Crystal  Symmetry  Theory  Remark  Formation energy referenced to the P2/c phases of AuAgS₄ and AuCuS₄ [meV/atom]
AgCuAu₂S₈  P2  LC-ωPBE  doubtful: it includes the strain energy of another functional's geometry  15.34